Crystal, Symmetry, Theory, Remark, Debye temperature from elastic constants [K]
AlIn3AsSb3, No. 25, PET-OMAD-S (machine-learned potential), -, 208.8
Zn7S2Se3Te2, No. 160, GGA-PBEsol, -, 271.6
Rb3HCl2, No. 164, GAM, -, 176.5
Cu2Ge3O8, No. 12, GGA-PBEsol, not the ground state, 537.5
Mg2Ir3Zn3, No. 38, GGA-PBEsol, -, 319.5
ScPdIn, No. 63, GGA-PBEsol, -, 247.5
Ga7As6Sb, No. 119, GGA-PBEsol, -, 318.0
MgSc2C, No. 166, GGA-PBEsol, -, 468.6
Sn3Pb3S2Se4, No. 5, GGA-PBEsol, -, 231.2
SrCaPd2Zn, Imm2, GGA-PBEsol, -, 255.3
FrScO2, No. 122, r2SCAN meta-GGA, -, 194.7
TaRhCoZn, No. 119, HSE06 hybrid DFT, -, 398.9